Calculated properties

LaMoN2 (space group P4/mmm) | r²SCAN+SOC | volume per atom 14 Å³ per atom
tungsten mononitride (space group Pm-3m) | LDA | DOS within ~0.2 eV of EF 0.295 states/eV per atom
RuPtO4 (space group Cmmm), (001) in-plane biaxial strain of -2.4% | r²SCAN (remark: without LO-TO splitting) | highest-frequency Γ mode without LO–TO splitting 796 cm⁻¹
Ru4Al3Ge (space group P4/mmm), using the Fe4Al3Ge cell parameters | PBEsol+DMFT | maximum PM-phase persistent d-shell moment 0.104 μB | max. instantaneous d moment 1.364 μB | QP mass enhancement 1.133
LN-type zinc tin trioxide, biaxially strained by +3% in the (11-20) plane, cell otherwise fixed | BLYP | energy relative to the unstrained structure 20.21 meV/atom | avg. in-plane stress (+ = tension) 8.472 GPa
MgCd2S2Te (space group P3m1), (0001) in-plane biaxial strain of +4.5% | GGA-PBEsol | energy relative to the unstrained structure 27.22 meV/atom | avg. in-plane stress (+ = tension) 3.554 GPa
ordered In0.5Al0.5N (space group P3m1) | GW (G0W0@PBE) | computed minimum direct energy gap 1.923 eV; vs lab value: In0.5Al0.5N (alloy, wurtzite, P63mc): optical gap 2.56 eV (film, sputtered on sapphire, degenerate n-type 10^20-10^21 cm-3, Burstein-Moss shifted)
A15 V3Ir, -3% axial strain in the [001] direction | BEEF-vdW | computed electronic band gap 0.0 eV; vs lab value: unstrained V3Ir (A15, Pm-3n): band gap 0 eV (a metal, no gap)